Calculated properties

An As dopant on a Si site (As_Si) (11-fold site) in Ni2Si in P-62m, hexagonal (1 in every 9 substituted) was studied in PET-OMAD-S (machine-learned potential), where its substitution energy equals 1.1 eV.
Cd2KCsP2 in P-3m1, trigonal was studied in DFT (PBEsol), where its bulk modulus equals 33 GPa.
A Ga dopant on a Si site (Ga_Si) (site 3 of 3) in Si7CGe6 in R3, rhombohedral (1 in every 14 substituted) was studied in r2SCAN meta-GGA, where its substitution energy equals 0.5 eV.
An isolated sheet of SnHfS4 in Pmc2_1, orthorhombic (3-layer-thick film) was studied in r²SCAN+rVV10, where its computed smallest direct gap equals 1.389 eV.
CuFeNb3 in Fmmm, orthorhombic was studied in r2SCAN meta-GGA, where its lattice constant a equals 5.270 Å, its lattice constant b equals 8.503 Å, its lattice constant c equals 14.20 Å, its density equals 8.313 g/cm³, its mean distance to the nearest neighbour equals 2.455 Å and its mean distance from Cu to its nearest neighbour equals 2.209 Å.
Within HISS, a (110)-oriented MoNb surface in Fd-3m, cubic (t_film = 9.0 Å) (remark: doubtful: it includes the strain energy of another functional's geometry) is found to have a surface energy of 2.9 J/m².
a (11-20)-oriented Ga2Cu2MgSr surface in P-3m1, trigonal (t_film = 6.4 Å) was studied in DFT (PBEsol), where its surface energy equals 1.1 J/m².
Within DFT-LDA, the (100) surface of Rb2MnHgCl6 in Fm-3m (10.8 Å film) (remark: not the ground state; doubtful: it includes the strain energy of another functional's geometry) is found to have a surface energy of 0.4 J/m².
Within MS1, In8Te2Se3S3 in Cm is found to have a hole mass (harmonic mean over directions) of 0.266 m_e.
Within DFT (PBEsol), a neutral Li-on-Fe antisite (site 3 of 3) in Li4NbFe3O12 in P2 (40-atom cell, from the pure elements) (remark: not the ground state) is found to have a formation energy of 4.5 eV.
A neutral Sn vacancy (site 2 of 4) in Sn4Si4CGe7 in Pm (32-atom cell) was studied in HSE06 hybrid DFT, where its density of states within about 0.4 eV of the Fermi level equals 0.186 states/eV per atom.
Within r²SCAN+D3(BJ), a (11-20)-oriented KFrCl2 surface in R-3m, rhombohedral (t_film = 7.0 Å) is found to have an electron affinity of 1.1 eV.
The (110) surface of Co3CuAl4 in P2/m (4.6 Å film) was studied in PBEsol+SOC, where its density of states within about 0.2 eV of the Fermi level equals 0.773 states/eV per atom, its largest spin moment on one atom equals 0.616 μB and its largest orbital moment on one atom, in size equals 0.035 μB.
Within r2SCAN meta-GGA, a (001)-oriented CoHfGe surface in Pnma, orthorhombic (t_film = 10.7 Å) is found to have a mean distance to the nearest neighbour of 2.472 Å, a distance between the film's outermost nuclei of 9.402 Å and a shortest distance between two atoms of 2.314 Å.
Within r2SCAN meta-GGA, a Cd dopant on a Pd site (Cd_Pd) in PdTa in P4/nmm, tetragonal (1 in every 16 substituted) is found to have a density of states within about 0.4 eV of the Fermi level of 0.629 states/eV per atom.
Ti12Al6C5N in P-31m was studied in PET-OMat-S (machine-learned potential), where its formation energy equals -0.8 eV per atom.
Within DFT (PBEsol), a (100)-oriented Ba4SbTe2Cl surface in I4/mmm, tetragonal (t_film = 6.9 Å) is found to have an ionization potential of 3.3 eV.
Within HSE06 hybrid DFT, the (11-20) surface of Zn2InSb2 in P-3m1 (6.5 Å film) is found to have a computed band gap of 0.0 eV.
A neutral Ti-site vacancy (V_Ti) in NiCo2Ti in P4/mmm, tetragonal (periodic cell with 32 atoms) was studied in r2SCAN meta-GGA (remark: doubtful), where its density of states within about 0.4 eV of the Fermi level equals 0.599 states/eV per atom, its spin polarisation near the Fermi level equals -82.84 %, its net spin moment of the cell equals 18 μB and its largest spin moment on one atom equals 1.607 μB.
Hf2VSe3Te3 in Cm was studied in vdW-DF-cx (remark: doubtful: it includes the strain energy of another functional's geometry), where its formation energy equals -0.9 eV per atom.
Within DSH, LaLuNb2O8 in P2 is found to have a computed widest gap near the Fermi level of 6.054 eV and a computed gap between filled and empty levels of 6.054 eV.
a (11-20)-oriented GaCuPdBa surface in R3m, rhombohedral (t_film = 4.4 Å) was studied in r2SCAN meta-GGA, where its mean distance to the nearest neighbour equals 2.636 Å, its distance between the film's outermost nuclei equals 2.494 Å and its shortest distance between two atoms equals 2.447 Å.
Within HSE06 hybrid DFT, a (10-10)-oriented SnMnTl2Cl6 surface in R-3, rhombohedral (t_film = 8.6 Å) (remark: not the ground state; doubtful: it includes the strain energy of another functional's geometry) is found to have a surface energy of 0.1 J/m².
Within HSE06 hybrid DFT, AuPtTi in I4mm, tetragonal is found to have a density of states within about 0.2 eV of the Fermi level of 0.316 states/eV per atom and a mean Fermi velocity of 5.497 10⁵ m/s.
Na substituting for Al in Cu3Al in Pmmn (25% Na) was studied in r²SCAN+D3(BJ)-ATM, where its density of states within about 0.4 eV of the Fermi level equals 0.285 states/eV per atom.
TaNbFe6 in P4/mmm was studied in OFR2 (remark: doubtful: it includes the strain energy of another functional's geometry), where its energy of mixing from NbFe3 and TaFe3 in the Pm-3m structure equals -0.014 meV/atom.
The (11-20) surface of Zn5S2SeTe2 in R3m (8.1 Å film) was studied in r2SCAN meta-GGA, where its surface energy equals 0.3 J/m².
Within DFT (PBEsol), NiPt4 in I4/m, tetragonal is found to have a density of states within about 0.4 eV of the Fermi level of 1.557 states/eV per atom, a spin polarisation near the Fermi level of -15.64 % and a largest spin moment on one atom of 0.541 μB.
InPtRh2 in P4/mmm, tetragonal was studied in HSEsol, where its density of states within about 0.4 eV of the Fermi level equals 0.550 states/eV per atom.
The (010) surface of CdHg4SSe4 in Imm2 (4.3 Å film) was studied in HSE12s, where its computed band gap equals 2.0 eV.
Within PBEsol+DMFT, TaTi in P4/nmm, tetragonal is found to have a computed band gap of 0.0 eV.
Within MS1, Ag substituting for Pt (6-fold site) in RbPt2S3 in R-3m (1 in 8) (remark: doubtful: it includes the strain energy of another functional's geometry) is found to have a substitution energy of 2.3 eV.